DFT results

DFT-HSE06 gives a vacancy of O in rutile TiO2 [P42/mnm] (charge +1, spin 1/2, about Cs symmetry, nucleus: Ti with 6 O at 1.91 to 1.99 Å, 3.51 Å from the atom with the most spin) (remark: not checked against measurements; the defect's images may have set the spin's place; its structure isn't quite that of the measured centre; the sign means little, as η is near 1) a ⁴⁷Ti QCC of -13.3 MHz and a nuclear quadrupole coupling asymmetry η of 0.93.